Calculated properties

## a regular In-O bond near the interface of amorphous Al2O3 on amorphous In3GaZn2O8, 3.3 Å into the amorphous In3GaZn2O8 from interface 2, total charge 0, reaction: among the atoms of In-O + HF, a step that breaks Zn-O and O-H and forms Zn-O, Zn-O and O-H
RPBE results
remark: one path at one site in one model; a more direct path may be much lower; not checked against measurements
energy of the transition state relative to the neutral site alone and HF in the gas: 1.02 eV

## regular Si-O bond near the a-HfO₂/a-SiO₂ interface, 1.3 Å into the amorphous SiO2 from interface 1, total charge 0, reaction: Si-O + HF → Si-F + H-O
r2SCAN+rVV10 results
remark: one path at one site in one model; an end point may not be fully relaxed; more than one step, with one saddle converged; not checked against measurements
energy of the transition state relative to the neutral site alone and HF in the gas: 1.04 eV

## regular Al-O bond near the interface of Al2O3 on Ga-terminated GaAs(001), 1.2 Å into the amorphous Al2O3 from interface 1, the upper cation-terminated (001) face of GaAs against Al2O3, total charge 0, reaction: Al-O + HF → Al-F + H-O
HISS results
remark: one path at one site in one model; the bonds that change differ from those named; may include a change elsewhere in the stack; not checked against measurements
energy of the transition state relative to the neutral site alone and HF in the gas: 0.83 eV
energy of the final state relative to the neutral site alone and HF in the gas: -0.95 eV

## a regular Ge-Ge bond near the interface of GeO2 on Ge(001), 1.1 Å into the Ge from interface 1, total charge 0, reaction: Ge-Ge + HF → Ge-F + H-Ge
DFT (r2SCAN) results
remark: one path at one site in one model; more than one step, with one saddle converged; not checked against measurements
energy of the transition state relative to the neutral site alone and HF in the gas: 2.21 eV

## O vacancy close to the Si(001)/Si₄O₅N₂ interface, 0.3 Å into the amorphous Si4O5N2 from interface 1, total charge 0, reaction: Si-Si + HF → Si-F + H-Si
r2SCAN+rVV10 results
remark: one path at one site in one model; not checked against measurements
energy of the transition state relative to the neutral site alone and HF in the gas: 0.95 eV
energy of the final state relative to the neutral site alone and HF in the gas: -1.71 eV

## regular In-O bond near the a-HfO₂/a-In₃GaZn₂O₈ interface, 2.3 Å into the amorphous In3GaZn2O8 from interface 1, total charge 0, reaction: among the atoms of In-O + HF, a step that breaks O-H and forms O-H
RPBE results
remark: one path at one site in one model; a more direct path may be much lower; not checked against measurements
energy of the transition state relative to the neutral site alone and HF in the gas: 2.02 eV

## regular In-O bond near the a-Al₂O₃/a-InGaZnO₄ interface, 2.0 Å into the amorphous InGaZnO4 from interface 1, total charge 0, reaction: among the atoms of In-O + HF, a step that breaks In-O, In-O, In-O, In-O, Zn-O, O-Al and O-H and forms In-O, In-O, In-F, In-O, O-Al, O-Al and O-H
DFT (r2SCAN) results
remark: one path at one site in one model; a more direct path may be much lower; not checked against measurements
energy of the transition state relative to the neutral site alone and HF in the gas: -0.18 eV

## regular Al-O bond near the interface of Al2O3 on Al0.25Ga0.75N(0001), 1.6 Å into the amorphous Al2O3 from interface 1, the Ga face, (0001), of Al0.25Ga0.75N against Al2O3, total charge 0, reaction: among the atoms of Al-O + HF, a step that breaks O-Al, Al-F, O-H and Al-F and forms O-H, O-Al, Al-F and Al-F
HISS results
remark: one path at one site in one model; a more direct path may be much lower; not checked against measurements
energy of the transition state relative to the neutral site alone and HF in the gas: 1.48 eV

## a regular Zn-O bond near the interface of amorphous HfO2 on amorphous InGaZn4O7, 0.2 Å into the amorphous HfO2 from interface 1, total charge 0, reaction: among the atoms of Zn-O + HF, a step that breaks Zn-O, Zn-O, Hf-O, Hf-F, Hf-O, Hf-O, Hf-F, Hf-O and O-H and forms Ga-O, Hf-O, Hf-O, Hf-O, Hf-F, Hf-F and O-H
DFT (r2SCAN) results
remark: one path at one site in one model; a more direct path may be much lower; not checked against measurements
energy of the transition state relative to the neutral site alone and HF in the gas: 0.40 eV

## a regular Hf-O bond near the interface of amorphous HfO2 on amorphous InGa3Zn2O8, 1.6 Å into the amorphous HfO2 from interface 2, total charge 0, reaction: Hf-O + HF → Hf-F + H-O
RPBE results
remark: one path at one site in one model; a doubtful saddle; no saddle lies above both ends; more than one step, with one saddle converged; not checked against measurements
energy of the transition state relative to the neutral site alone and HF in the gas: 1.50 eV

## regular In-O bond near the a-Al₂O₃/a-InGaZn₄O₇ interface, 2.0 Å into the amorphous InGaZn4O7 from interface 2, total charge 0, reaction: among the atoms of In-O + HF, a step that breaks In-O, Zn-F, Zn-O, Zn-O, O-H and Al-O and forms In-F, Zn-O, Zn-O, Zn-F, O-Al, Al-O and O-H
HISS results
remark: one path at one site in one model; a more direct path may be much lower; not checked against measurements
energy of the transition state relative to the neutral site alone and HF in the gas: 0.56 eV

## regular Hf-O bond near the a-HfO₂/a-In₂O₃ interface, 2.0 Å into the amorphous HfO2 from interface 1, total charge 0, reaction: among the atoms of Hf-O + HF, a step that breaks In-O, In-O, In-O, In-O, In-O, Hf-O, Hf-O, Hf-F, Hf-O, Hf-O and Hf-F and forms In-O, In-O, In-O, In-O, Hf-O, Hf-O, Hf-F, Hf-F, Hf-O and Hf-O
HISS results
remark: one path at one site in one model; a more direct path may be much lower; may include a change elsewhere in the stack; not checked against measurements
energy of the transition state relative to the neutral site alone and HF in the gas: 0.32 eV

## ordinary near-interface As–As bond in Al₂O₃/In₀.₅Ga₀.₅As(001) (As-terminated substrate), 1.2 Å into the In0.5Ga0.5As from interface 1, the upper As-terminated (001) face of In0.5Ga0.5As against Al2O3, total charge 0, reaction: among the atoms of As-As + HF, a step that breaks As-As, Al-O and F-H and forms As-As, As-H, Al-F and Al-F
r2SCAN+rVV10 results
remark: one path at one site in one model; a more direct path may be much lower; an end point may not be fully relaxed; not checked against measurements
energy of the transition state relative to the neutral site alone and HF in the gas: -0.07 eV

## a regular Si-N bond near the interface of Si2N2O on Si(001), 2.2 Å into the amorphous Si2N2O from interface 1, total charge 0, reaction: Si-N + HF → Si-F + H-N
DFT (r2SCAN) results
remark: one path at one site in one model; the bonds that change differ from those named; may include a change elsewhere in the stack; more than one step, with one saddle converged; not checked against measurements
energy of the transition state relative to the neutral site alone and HF in the gas: 1.31 eV

## regular Al-O bond near the interface of Al2O3 on GaN(0001), 1.6 Å into the amorphous Al2O3 from interface 1, the Ga face, (0001), of GaN against Al2O3, total charge 0, reaction: among the atoms of Al-O + HF, a step that breaks O-Al, Al-O and O-Al and forms Ga-O, O-Al, O-Al, O-Al, Al-O and Al-F
RPBE results
remark: one path at one site in one model; a more direct path may be much lower; not checked against measurements
energy of the transition state relative to the neutral site alone and HF in the gas: 2.21 eV